With a learned potential, on slabs that it relaxed and DFT didn't, we obtain for SrMnF6 (R-3m, rhombohedral) a mean surface energy of the equilibrium shape, from slabs that a learned potential relaxed and DFT didn't of 0.39 J/m², a share of the equilibrium shape on its main form of face, from slabs that a learned potential relaxed and DFT didn't of 74 %, a flatness of the equilibrium shape, from slabs that a learned potential relaxed and DFT didn't of 1, an elongation of the equilibrium shape, from slabs that a learned potential relaxed and DFT didn't of 1.83 and a sphericity of the equilibrium shape, from slabs that a learned potential relaxed and DFT didn't of 0.86.